| compound | case | theory | remark | lasting energy change (of the relaxed slab and whatever left it, at rest, over the untouched slab and the free projectile) [eV] |
|---|---|---|---|---|
| Si(100)-(2×1) with Br-saturated dimers (1 Br on each dimer Si) | one impact of a neutral 75 eV Ar atom, incident along the normal, aimed at a point 0.1 Å from the highest Si atom, on a line that passes 0.77 Å from Br 2.1 Å above the top and 0.10 Å from Si at the top, slab at 0 K | DFT-r2SCAN | not checked against measurements; not converged with the k-mesh; a longer run might end differently; one trajectory, not a mean | 14.34 |